With DFT-r2SCAN, we obtain for Mn13Fe2 (#113) a Wulff-averaged surface energy of 1.805 J/m2, a dominant facet family's share of the equilibrium crystal shape (ECS) area of 26 %, an equilibrium crystal shape (ECS) flatness of 1.05, an elongation of the equilibrium crystal shape of 1, a sphericity (Wulff construction) of 0.97 and a formation energy at a particle size of 5 nm of 0.262 eV/atom.